DFT-LDA predicts that a Ge-for-N substitution (next to 3 Al and 1 Ga) in AlGaNP (space group No. 6) (substituted fraction x = 1/8) (remark: doubtful: it includes the strain energy of another functional's geometry) has a substitutional energy of 2.52 eV.
PET-MAD-S 1.6 (machine-learned potential) gives a W-for-Zr substitution in H₄TiZr (space group No. 12) (substituted fraction x = 1/4) (remark: doubtful) a substitutional energy of 2.75 eV.